Computed values

[r2SCAN on r2SCAN+rVV10 geometries] clean (101) face of TiO2 in the anatase structure, intact adsorbed GaEt3, areal coverage of 0.86 per square nanometer: ΔE_vac relative to the adsorbate-free surface = -0.14 eV
[r2SCAN on r2SCAN+rVV10 geometries] fluorinated wurtzite ZnO(10-10) (F coverage 11.9 nm⁻²), reacted HF (split into F (on Zn) and H (on O)), areal coverage of 0.75 per square nanometer (remark: the surface is metastable, as it has a lower form; other products may be lower): ΔE_vac relative to the adsorbate-free surface = -0.24 eV
[r2SCAN on r2SCAN+rVV10 geometries] (111)-oriented bixbyite In2O3 with a bare surface, reacted TiCl4 (split into Cl3Ti (on In and O) and Cl (on In)), areal coverage of 0.56 per square nanometer (remark: other products may be lower): ΔE_vac relative to the adsorbate-free surface = 0.74 eV